Computed values

Calculations on a wurtzite GaN (0001) slab model (space group P63mc, 7 cation layers, no substrate) (bare) with r²SCAN+rVV10 (remark: not checked against measurements; unsure, as the film's gap is nearly or fully closed in r2SCAN+rVV10; rough) yield an E(triplet) − E(singlet) of 0.9 eV. Calculations on bis(cyclopentadienyl)dimethylhafnium adsorbed on Cu2O(100) slab with 5.6 bridge-bonded OH per nm² (native Cu oxide model) (1.43 nm² cell, gas at 10 Pa) with transition-state theory on HSE06-D3(BJ)//r²SCAN+rVV10 (remark: not checked against measurements) yield a log10 of the equilibrium fractional coverage by the intact molecule at 250 °C, ignoring reactions of -3.7. Calculations on a Zn atom (bonded to 4 O; to 5 O without the defect; 2.36 Å from the defect) at an O vacancy holding two H (charge 0; as two H on metals; the missing O was bonded to 1 In, 1 Ga and 2 Zn; nearest metals In at 1.9 Å, Zn at 2.4 Å, Zn at 2.4 Å, Ga at 2.7 Å and Zn at 3.4 Å) in amorphous In-Ga-Zn-O (In:Ga:Zn = 1:1:2) with LAK on r²SCAN geometries (remark: such values missed their lab check; a learned potential made the glass; includes a lasting rearrangement of the glass) yield a ⁶⁷Zn quadrupolar coupling constant C_Q of -22.9 MHz. With r²SCAN+rVV10, we obtain for a surface Ru atom (bonded to H and 9 Ru, and to Si of the adsorbate; 0.1 Å above the adsorbate-free surface's top heavy atom) beside reacted SiHMe3 (split into C3H9Si (on Ru) and H (on Ru)) on Ru(0001) (clean surface) (coverage 0.99 per nm²) (remark: other products may be lower) a Ru-H bond distance of 1.85 Å, a d_min(Ru–Ru) of 2.61 Å, an upper end of the Ru–Ru bond-length range of 2.73 Å and a distance from surface Ru to the bonded Si atom of the adsorbate of 2.42 Å.